SrRh2Al2 in P4/nmm / r2SCAN / mean Bader charge (Sr): 1.38 e / mean Bader charge (Rh): -2.28 e / mean Bader charge (Al): 1.60 e
Sc2Cu7 in R-3m / r2SCAN / mean Bader charge (Sc): 1.58 e / mean Bader charge (Cu): -0.45 e